Calculated properties

| formula | space group | functional | lattice constant a [Å] | lattice constant b [Å] | lattice constant c [Å] | density [g/cm³] | mean distance to the nearest neighbour [Å] |
|---|---|---|---|---|---|---|---|
| RbKAlF5 | Pmmm | r2SCAN | 3.719 | 5.878 | 6.225 | 3.008 | 2.065 |